DFT results

We ran MACE-MPA-0 (machine-learned potential) on CaCu3Ge4O12 (Im-3, no. 204) and found that its longitudinal wave velocity of the polycrystalline aggregate is 7.383 km s⁻¹, its transverse sound velocity v_t of the polycrystalline aggregate is 4.201 km s⁻¹ and its elastic-constant Debye temperature T_D is 647.8 K. We ran MACE-MPA-0 (machine-learned potential) on NpRh3 (R-3m, no. 166) and found that its longitudinal wave velocity of the polycrystalline aggregate is 4.684 km s⁻¹, its transverse sound velocity v_t of the polycrystalline aggregate is 2.226 km s⁻¹ and its elastic-constant Debye temperature T_D is 293.8 K. When FePt2Zn (P4/mmm, no. 123) is calculated with DFT-PBEsol, the longitudinal wave velocity of the polycrystalline aggregate is 4.648 km s⁻¹, the transverse sound velocity v_t of the polycrystalline aggregate is 2.398 km s⁻¹ and the elastic-constant Debye temperature T_D is 334.1 K. When Pd2Ni (C2/m) is calculated with DFT-PBEsol, the longitudinal wave velocity of the polycrystalline aggregate is 4.947 km s⁻¹, the transverse sound velocity v_t of the polycrystalline aggregate is 2.188 km s⁻¹ and the elastic-constant Debye temperature T_D is 309.9 K. When RuFeP2 (Pmc2_1, no. 26) is calculated with DFT-PBEsol, the longitudinal wave velocity of the polycrystalline aggregate is 7.273 km s⁻¹, the transverse sound velocity v_t of the polycrystalline aggregate is 4.049 km s⁻¹ and the elastic-constant Debye temperature T_D is 586.0 K. When Zr5Ti3Pd2Au2 (Imm2) is calculated with DFT-PBEsol, the longitudinal wave velocity of the polycrystalline aggregate is 4.606 km s⁻¹, the transverse sound velocity v_t of the polycrystalline aggregate is 2.117 km s⁻¹ and the elastic-constant Debye temperature T_D is 268.1 K. When PdNiPtSi2 (Pmc21) is calculated with DFT-PBEsol, the longitudinal wave velocity of the polycrystalline aggregate is 5.042 km s⁻¹, the transverse sound velocity v_t of the polycrystalline aggregate is 2.156 km s⁻¹ and the elastic-constant Debye temperature T_D is 307.7 K. When In2Ga2Al2AsSb5 (P1, no. 1) is calculated with MACE-MPA-0 (machine-learned potential), the longitudinal wave velocity of the polycrystalline aggregate is 3.943 km s⁻¹, the transverse sound velocity v_t of the polycrystalline aggregate is 2.124 km s⁻¹ and the elastic-constant Debye temperature T_D is 225.7 K.